Simulation summary

DD-RSH-CAM gives an iridium substitutional on gallium ($\mathrm{Ir_{Ga}}$) in ordered Ga$_{0.125}$Al$_{0.875}$N (space group Cm, no. 8) (an ordered alloy) a highest stable charge of 2 e and a lowest stable charge of -3 e.
HSE06 predicts that a Si dangling bond with three O back-bonds plus an added F atom near the interface between SiO$_{2}$ and Si(001), model 2 (2.6 Å into the amorphous SiO2 from interface 1) (remark: one site in one model; the site was built around H, so may be tight; a lower structure may be missing; not checked against measurements) has a passivation reaction energy (negative if exothermic) exchanging atoms with F2 molecules (Fermi level at mid-gap of Si) of -6.19 eV and a passivation reaction energy (negative if exothermic) from HF, releasing 1/2 H2 (Fermi level at mid-gap of Si) of -3.29 eV.
PBEsol on r²SCAN+rVV10 geometries gives an MFM capacitor at V = 0 (film: Pca21 Hf$_{0.5}$Zr$_{0.5}$O$_{2}$ (001), both electrodes: TiN (111) with Ti termination) (8 cation planes thick, ordered alloy, rock-salt TiN strained to fit the film, abrupt single-domain model, polarization counted from cubic fluorite, with Mo in place of the metal of the electrode's first plane at its top interface) (remark: not checked against measurements) a difference between the polarities in the two interfaces' mean electron barrier (polarized up minus down) of 0.52 eV and an energy difference between the polarities (polarized up minus down) of -1.08 J/m².
RPBE predicts that NiSi$_{2}$ (space group Fm-3m, no. 225) (fluorite-type structure, in tension along [110], other stresses relaxed) (remark: past the first instability in r2SCAN) has a true tensile stress (at 17.5% tensile strain) of 17.0 GPa, a true tensile stress (at 20% tensile strain) of 18.2 GPa, a true tensile stress (at 22.5% tensile strain) of 18.4 GPa, a true tensile stress (at 23.8% tensile strain) of 18.3 GPa and a true tensile stress (at 25% tensile strain) of 16.6 GPa.
HSE06 gives a Si atom (bonded to 4 Si at 2.36 to 2.39 Å; 5.6 Å from the defect's centre; 1.8 Å into the Si from the Si/SiO2 interface at the channel's upper face) at interstitial H (charge -1; 1.4 Å into the amorphous SiO2 from the Si/SiO2 interface at the channel's upper face) in a stack of HfO$_{2}$/SiO$_{2}$ gate stack on Si(001) (remark: one small model of the interface) an intrinsic-atomic-orbital (IAO) charge of Si (ground state) of -0.18 e.
r2SCAN predicts that an O atom (bonded to 3 In and 1 Zn; 3.50 Å from the defect) at an O vacancy with one H 4.8 Å away (charge -1; as H on metal; the missing O was bonded to 1 In and 2 Zn; the metals nearest to the vacant site are In at 1.4 Å, Zn at 2.0 Å, Zn at 2.5 Å, Zn at 3.1 Å and Zn at 3.3 Å) in a-In–Ga–Zn–O with cation ratio In:Ga:Zn = 1:1:2 (remark: not checked against measurements; a learned potential made the glass; metals trap two of the electrons, and in HSE06 such forms are almost never as stable as charge +1; without the cell's charged background, about 0.2 eV higher per unit of positive charge; with the core hole its sign may differ) has an initial-state O 1s binding-energy shift (relative to its element's mean in the defect-free film) of -0.34 eV and an initial-state O 1s binding-energy shift (relative to the same atom without the defect) of 0.09 eV.
r²SCAN+rVV10 predicts that monoclinic Hf$_{0.5}$Zr$_{0.5}$O$_{2}$ (P21/c) alloyed with Ge and Ce at 3.12% and 3.12% of the metal sites, respectively (stress-free, one quasi-random Hf15Zr15GeCeO64 cell) has a mean Bader charge of Ge of 2.51 e, a mean Bader charge of Hf of 2.72 e, a mean Bader charge of Zr of 2.68 e, a mean Bader charge of Ce of 2.41 e and a mean Bader charge of O of -1.34 e.
r2SCAN predicts that AlP:Si (F-43m, N_Si = 7.6×10²⁰ cm⁻³, 3.12% of Al sites) (periodic array of neutral dopants, at the undoped r2SCAN lattice, no spin-orbit coupling) (remark: the same calculation in HSE06 missed its lab check) has a calculated change in the band gap (undoped host with as many electrons in jellium) of -0.011 eV, an optical effective mass (undoped host with as many electrons in jellium) of 0.421 m_e and a unscreened plasma energy (undoped host with as many electrons in jellium) of 1.58 eV.
ωB97M-V//r²SCAN+rVV10 gives Ta(NtBu)(NEt2)3 adsorbed on bare β-Si3N4(0001) (coverage 0.67 per nm², intact) (remark: not checked against measurements; the surface is metastable, as it has a lower form) an adsorption energy (negative if bound) of -4.66 eV.
HSE06 predicts that a complex of a carbon substitutional on oxygen and a carbon substitutional on oxygen ($\mathrm{C_{O}}$–$\mathrm{C_{O}}$) in alpha-quartz SiO$_{2}$ (space group P3$_{2}$21, no. 154) (in its lowest form at each charge) (remark: the supercell may bias an open shell's anisotropy; depends on the cell's size; not checked against measurements) has a transition level above the valence band top at a hydrostatic volume change of -1.5% (0/-1) of 5.885 eV, a transition level above the valence band top at a hydrostatic volume change of +1.5% (0/-1) of 5.840 eV, a transition level above the valence band top at -2% biaxial strain in the (001) plane (0/-1) of 5.932 eV, a transition level above the valence band top at +2% biaxial strain in the (001) plane (0/-1) of 5.786 eV, a transition level above the valence band top at -1% strain under uniaxial stress along [100] in the most favourable orientation (0/-1) of 5.881 eV and a transition level above the valence band top at +1% strain under uniaxial stress along [100] in the most favourable orientation (0/-1) of 5.836 eV.
r2SCAN gives a complex of a boron substitutional on germanium and a vacant silicon site ($\mathrm{B_{Ge}}$–$\mathrm{Va_{Si}}$) in zinc blende Si$_{0.5}$Ge$_{0.5}$ (space group F-43m, no. 216) (an ordered alloy, charge +1, C3v symmetry, local vibrational mode: the 4th highest of 4, 2-fold degenerate, in a phonon gap) a share of the mode's kinetic energy (on a nearby Ge, the 3rd highest in share of 6 such) of 0.04, a share of the mode's kinetic energy (on a nearby Ge, the 4th highest in share of 6 such) of 0.04, a share of the mode's kinetic energy (on a nearby Ge, the 5th highest in share of 6 such) of 0.03 and a share of the mode's kinetic energy (on a nearby Ge, the 6th highest in share of 6 such) of 0.03.
CCSD(T)//ωB97X-D3(BJ) predicts that the gas-phase dissociative electron attachment e⁻ + BMe3(thf) → BMe2(thf)⁻ (as loosely held pieces) + CH3 (thf: tetrahydrofuran) (remark: not checked against measurements) has a thermochemical threshold energy at 0 K of 4.30 eV.
r2SCAN gives NbAl3 (space group I4/mmm) (D022 structure, under a constant hydrostatic tension of 2 GPa, in tension along [001], other stresses relaxed, stress and strain counted from the hydrostatic state) a transverse strain (along [100], at 15% tensile strain) of -1.0 %.
r2SCAN predicts that a Si dangling bond (backed by two Si and one Ge, a centre of the Pb family) with added Br near the interface of SiO$_{2}$/Si$_{0.75}$Ge$_{0.25}$(001) interface with the Si$_{0.75}$Ge$_{0.25}$ strained to Si (0.9 Å into the Si0.75Ge0.25 from interface 1) (remark: one site in one model; the site was built around H, so may be tight; a lower structure may be missing; not checked against measurements) has a passivation reaction energy (negative if exothermic) exchanging atoms with Br2 molecules (Fermi level at mid-gap of Si0.75Ge0.25) of -2.17 eV and a passivation reaction energy (negative if exothermic) from HBr, releasing 1/2 H2 (Fermi level at mid-gap of Si0.75Ge0.25) of -1.64 eV.
HSE06 on r²SCAN geometries gives an O atom (bonded to 3 Ga; 3.66 Å from the defect) at interstitial H (charge -1; as H on metal; nearest metals Ga at 1.5 Å, Ga at 2.2 Å, Ga at 2.7 Å, Ga at 2.8 Å and Ga at 2.9 Å) in amorphous Ga2O3 (remark: such values missed their lab check; a learned potential made the glass; usually not the lowest form at this charge) a quadrupole coupling C_Q of ¹⁷O of 6.15 MHz.
harmonic transition-state theory on r²SCAN+rVV10//rev-vdW-DF2 predicts that H transfer to the surface (Si$_{3}$H$_{8}$* → SiH$_{3}$SiH$_{2}$SiH$_{2}$* + H*) on the Si-terminated NbSi$_{2}$(10-12) slab with a preadsorbed F layer of 16.3 atoms nm⁻² (1.53 nm² cell) (remark: the same calculation in rev-vdW-DF2 missed its lab check on clean surfaces' barriers; the layer has a lower arrangement that the search missed; the barrier may be far too high, as the path may not begin at the reactant's lowest pose; the surface itself rearranges; counts from the reactant's rearranged layer; the top may be too high, as its layer is in a higher form than the reactant's; may include a further rebuilding of the surface) has a log10 of the reaction probability per collision from the gas (300 °C, if the layer doesn't block it) of -19.0.
LAK on r²SCAN geometries predicts that a Ga atom (bonded to 4 O at 1.83 to 1.87 Å) in amorphous ternary oxide containing indium and gallium in a mole ratio of 3 to 1 (defect-free, quenched sample 5) (remark: such values missed their lab check; a learned potential made the glass) has a quadrupole coupling C_Q of ⁷¹Ga of 11.9 MHz.
harmonic transition-state theory on optB88-vdW//rev-vdW-DF2 predicts that the reaction Rh(EtCp)(cod)* → Rh(cyclo[C(CHCH3)CHCHCHCH])(cod)* + H* on Rh(100) (cod: 1,5-cyclooctadiene) (remark: the same calculation in rev-vdW-DF2 missed its lab check on barriers; an adsorbate's ring lies on the surface, and has nearly left its metal) has a log10 of the backward rate constant in s⁻¹ (300 °C, per site at unit coverages) of -6.3.
r2SCAN gives a Zn atom (bonded to 4 O; 3.61 Å from the defect) at an O vacancy holding one H (charge -1; as H on metal; the missing O was bonded to 3 Ga; nearest metals Ga at 1.6 Å, Ga at 2.1 Å, Ga at 2.2 Å, Zn at 3.2 Å and Ga at 3.6 Å) in amorphous ternary oxide containing gallium and zinc in a mole ratio of 5 to 1 (remark: such values missed their lab check; a learned potential made the glass; metals trap two of the electrons) a quadrupole coupling C_Q of ⁶⁷Zn of 15.6 MHz and a field-gradient asymmetry η of 0.63.
ωB97M-V//ωB97X-D3(BJ) predicts that the vapor-phase conversion of GeH$_{3}$CH$_{2}$CH$_{3}$ and Zn(C$_{2}$H$_{5}$)$_{2}$ into GeH$_{2}$(CH$_{2}$CH$_{3}$)$_{2}$ and ZnH(C$_{2}$H$_{5}$) by exchange of ligands (remark: not checked against measurements) has an activation enthalpy at 298 K (from separated reactants, singlet path) of 136.6 kJ/mol.
HSE06//r²SCAN+rVV10 predicts that initially bare anatase TiO2(001), after adsorbing 1.6 HCl per nm² (1.28 nm² cell) (remark: a rebuilt layer, which a real surface needn't reach; the starting surface has a lower form) has a shift of the vacuum level from the unmodified surface (against the potential deep in the slab) of 1.02 eV.
r2SCAN gives a free-standing (112) slab, 0.2 nm thick, of Pt$_{2}$Si (space group I4/mmm, no. 139) (1 atomic layer) (remark: this method missed its lab check on elements' work functions) a work function of 5.68 eV.
PBEsol ΔSCF on r²SCAN+rVV10 geometries predicts that a Ta atom (in C8H24N4Ta; bonded to 4 N, and to 2 Ir of the surface) of the adsorbed product of the step Ta(NMe2)5 → Ta(NMe2)4* + NMe2* on clean Ir(111) surface (coverage 0.98 per nm²) (remark: not checked against measurements; the product may have lower forms; less sure for a transition metal in a compound) has a core-level Ta 4f7/2 binding-energy shift (relative to Ta bonded to 5 N in gaseous Ta(NMe2)5, after adding the adsorbate-free surface's work function) of 0.59 eV.
rev-vdW-DF2 gives a 3-layer stack of α-In2Se3-type In2S3 (fourfold side up) in AcBbA BaCcB CbAaC stacking (sites lettered from the bottom, anions in capitals) (remark: not checked against measurements; rough, as the gap is nearly or fully closed) a valence band maximum relative to the vacuum above of -4.415 eV and a conduction band minimum relative to the vacuum above of -4.464 eV.